ωB97M-V//PBE0-D3(BJ) in PySCF run on the gas-phase reaction HfCl3(NEt2) → HfCl3(NHEt) + C2H4 (remark: not checked against measurements) finished: reaction enthalpy at 298 K = 81.5 kJ/mol
PBE0-D3(BJ)//ωB97X-D3(BJ) run on gas-phase oxidative addition of H2O to Ru(CO)4 to form RuH(OH)(CO)4 (remark: the same calculation in ωB97M-V missed its lab check on transition metals' reaction enthalpies) finished: reaction enthalpy at 298 K = -14.8 kJ/mol
r²SCAN-D4//PBE0-D3(BJ) run on gas-phase reaction ZnH(OEt) → ZnH2 + MeCHO (remark: not checked against measurements) finished: reaction enthalpy at 298 K = 110.7 kJ/mol
CCSD(T)//PBE0-D3(BJ) run on the gas-phase reaction ZnMe(NHiPr) → ZnMe(NH2) + propene (remark: not checked against measurements) finished: reaction enthalpy at 298 K = 64.7 kJ/mol
ωB97M(2)//PBE0-D3(BJ) run on gas-phase reaction SiH2I2 → SiHI2 + H (remark: not checked against measurements) finished: reaction enthalpy at 298 K = 365.7 kJ/mol
PBE0-D3(BJ) run on gas-phase reaction Al(C2H5)I2 → AlHI2 + C2H4 (remark: the same calculation in ωB97M-V missed its lab check) finished: reaction enthalpy at 298 K = 146.4 kJ/mol, reaction entropy at 298 K and 1 bar = 142 J/(mol K)
r²SCAN-D4//PBE0-D3(BJ) run on gas-phase reaction Al(CH3CH(CH2)CH3)2(CH2CHCH2) → AlH(CH3CH(CH2)CH3)(CH2CHCH2) + CH3C(CH2)CH3 (remark: the same calculation in ωB97M-V missed its lab check) finished: reaction enthalpy at 298 K = 100.4 kJ/mol
PBE0-D3(BJ) run on gas-phase reaction CH2CHCHCHCCH → CH2CCHCHCCH + H finished: reaction enthalpy at 298 K = 379.2 kJ/mol, reaction entropy at 298 K and 1 bar = 123 J/(mol K)
ωB97M-V//PBE0-D3(BJ) run on gas-phase reaction Al(CH3CH(CH2)CH3)2Cp → AlH(CH3CH(CH2)CH3)Cp + CH3C(CH2)CH3 (remark: this method missed its lab check) finished: reaction enthalpy at 298 K = 105.3 kJ/mol
ωB97M-V//PBE0-D3(BJ) run on gas-phase reaction Si(NEt2)(OMe)3 → Si(NHEt)(OMe)3 + C2H4 (remark: not checked against measurements) finished: reaction enthalpy at 298 K = 74.1 kJ/mol, Gibbs energy of reaction at 298 K and 1 bar = 23 kJ/mol, Gibbs energy of reaction at 500 K and 1 bar = -13 kJ/mol, Gibbs energy of reaction at 700 K and 1 bar = -47 kJ/mol
r²SCAN-D4//ωB97X-D3(BJ) run on abstraction reaction SiHCl3 + CH3 → SiHCl2 + CH3Cl in the gas phase finished: reaction enthalpy at 298 K = 114.8 kJ/mol
ωB97M-V//PBE0-D3(BJ) run on gas-phase reaction BMe2(NEtMe) → BMe2(NHMe) + C2H4 (remark: not checked against measurements) finished: reaction enthalpy at 298 K = 73.4 kJ/mol, Gibbs energy of reaction at 298 K and 1 bar = 25 kJ/mol, Gibbs energy of reaction at 500 K and 1 bar = -8 kJ/mol, Gibbs energy of reaction at 700 K and 1 bar = -42 kJ/mol
PBE0-D3(BJ) run on the gas-phase reaction PtMe2(cod) + SiH4 → PtHMe(cod) + SiH3Me, cod: 1,5-cyclooctadiene (remark: not checked against measurements) finished: reaction enthalpy at 298 K = -36.4 kJ/mol, reaction entropy at 298 K and 1 bar = 24 J/(mol K)
ωB97M-V//ωB97X-D3(BJ) run on homogeneous gas-phase silylation step Ga(C2H5)3 + Si2H6 → Ga(C2H5)2(SiH3) + SiH3CH2CH3 (remark: not checked against measurements) finished: reaction enthalpy at 298 K = -30.0 kJ/mol, Gibbs energy of reaction at 100 °C and 1 bar = -38.3 kJ/mol, Gibbs energy of reaction at 200 °C and 1 bar = -40.5 kJ/mol, Gibbs energy of reaction at 300 °C and 1 bar = -42.6 kJ/mol, Gibbs energy of reaction at 400 °C and 1 bar = -44.7 kJ/mol
ωB97M-V//PBE0-D3(BJ) run on gas-phase reaction SiH3(NMe2) → SiH2 + HNMe2 (remark: not checked against measurements) finished: reaction enthalpy at 298 K = 269.1 kJ/mol, Gibbs energy of reaction at 298 K and 1 bar = 224 kJ/mol, Gibbs energy of reaction at 500 K and 1 bar = 193 kJ/mol, Gibbs energy of reaction at 700 K and 1 bar = 163 kJ/mol
rev-vdW-DF2//PBE0-D3(BJ) run on gas-phase reaction Al(C2H5)2(dmap) → Al(CH3N(CH3)CHCH(CH3)O)(C2H5) + C2H6, dmap: 1-dimethylamino-2-propoxide (remark: not checked against measurements) finished: reaction enthalpy at 298 K = 141.6 kJ/mol
r²SCAN-D4//PBE0-D3(BJ) run on gas-phase reaction Sb(OMe)3 → SbH(OMe)2 + HCHO (remark: not checked against measurements) finished: reaction enthalpy at 298 K = 149.2 kJ/mol
PBE0-D3(BJ)//ωB97X-D3(BJ) run on gas-phase reaction HfI4 + Si(OH)(NH2)3 → Hf(OSi(NH2)3)I3 + HI, second reactant: a molecular model of a silanol on nitride; surface modeled: silicon nitride (remark: not checked against measurements; the new group bends back onto the metal, which a surface may not allow) finished: reaction enthalpy at 298 K = -57.3 kJ/mol
r²SCAN-D4//PBE0-D3(BJ) run on gas-phase reaction BH2OC(CH3)(CHC(CH3)(O)) → CH3C(O)CHCCH2 + BH2OH (remark: not checked against measurements) finished: reaction enthalpy at 298 K = 216.6 kJ/mol
CCSD(T)//ωB97X-D3(BJ) run on gas-phase reaction HCl + Si(OCH3)(OSiH3)3 → Si(OH)(OSiH3)3 + CH3Cl, second reactant: a molecular model of a methoxy group; surface modeled: silica (remark: not checked against measurements) finished: reaction enthalpy at 298 K = -23.4 kJ/mol
RPBE//PBE0-D3(BJ) run on gas-phase reaction SiCl2F2 → SiClF2 + Cl finished: reaction enthalpy at 298 K = 431.9 kJ/mol
ωB97M-V//PBE0-D3(BJ) run on the gas-phase reaction TiMe4 + H2O → TiMe3(OH) + CH4 (remark: not checked against measurements) finished: reaction enthalpy at 298 K = -178.0 kJ/mol, Gibbs energy of reaction at 298 K and 1 bar = -182 kJ/mol, Gibbs energy of reaction at 500 K and 1 bar = -185 kJ/mol, Gibbs energy of reaction at 700 K and 1 bar = -187 kJ/mol
ωB97M-V//PBE0-D3(BJ) run on gas-phase reaction SiH3(StBu) → SiH2 + tBuSH (remark: not checked against measurements) finished: reaction enthalpy at 298 K = 270.3 kJ/mol, Gibbs energy of reaction at 298 K and 1 bar = 224 kJ/mol, Gibbs energy of reaction at 500 K and 1 bar = 191 kJ/mol, Gibbs energy of reaction at 700 K and 1 bar = 159 kJ/mol
r²SCAN-D4//PBE0-D3(BJ) run on the gas-phase reaction BiH2(CF3) → BiH + CHF3 (remark: not checked against measurements; spin-orbit coupling is treated only roughly) finished: reaction enthalpy at 298 K = -30.6 kJ/mol
CCSD(T)//ωB97X-D3(BJ) run on gas-phase reaction HfCl4 + C6H5OH → Hf(OC6H5)Cl3 + HCl, second reactant: a molecular model of a phenolic hydroxyl; surface modeled: an oxidised carbon mask, or a resist (remark: not checked against measurements) finished: reaction enthalpy at 298 K = -4.7 kJ/mol
PW6B95-D3(BJ)//ωB97X-D3(BJ) run on gas-phase reaction NbBr5 + N2H4 → Nb(NH2NH)Br4 + HBr (remark: the same calculation in ωB97M-V missed its lab check on transition metals' reaction enthalpies) finished: reaction enthalpy at 298 K = -37.2 kJ/mol
PW6B95-D3(BJ)//ωB97X-D3(BJ) run on Al(CH3)3 + CH3CH(CH3)OH → Al(CH3CH(CH3)O)(CH3)2 + CH4 (protonolysis, gas phase) finished: reaction enthalpy at 298 K = -148.8 kJ/mol
r²SCAN-D4//PBE0-D3(BJ) run on gas-phase reaction Sc(OiPr)3 → ScH(OiPr)2 + Me2CO (remark: not checked against measurements) finished: reaction enthalpy at 298 K = 232.5 kJ/mol
rev-vdW-DF2//PBE0-D3(BJ) run on gas-phase reaction AlH2(CH3O) → AlH(CH3O) + H (remark: not checked against measurements) finished: reaction enthalpy at 298 K = 342.0 kJ/mol
ωB97M-V//PBE0-D3(BJ) run on gas-phase reaction Si(NEtMe)4 + HF → SiF(NEtMe)3 + HNEtMe (remark: not checked against measurements) finished: reaction enthalpy at 298 K = -90.0 kJ/mol, Gibbs energy of reaction at 298 K and 1 bar = -105 kJ/mol, Gibbs energy of reaction at 500 K and 1 bar = -115 kJ/mol, Gibbs energy of reaction at 700 K and 1 bar = -125 kJ/mol
ωB97M-V//ωB97X-D3(BJ) run on GaF2 + HF abstraction channel of the gas-phase H + GaF3 reaction finished: reaction enthalpy at 298 K = -56.4 kJ/mol, Gibbs energy of reaction at 100 °C and 1 bar = -73.4 kJ/mol, Gibbs energy of reaction at 200 °C and 1 bar = -77.6 kJ/mol, Gibbs energy of reaction at 300 °C and 1 bar = -81.6 kJ/mol, Gibbs energy of reaction at 400 °C and 1 bar = -85.4 kJ/mol
ωB97M(2)//PBE0-D3(BJ) run on the gas-phase reaction AlH3(N(CH3)3) → AlH2(N(CH3)3) + H (remark: not checked against measurements) finished: reaction enthalpy at 298 K = 373.2 kJ/mol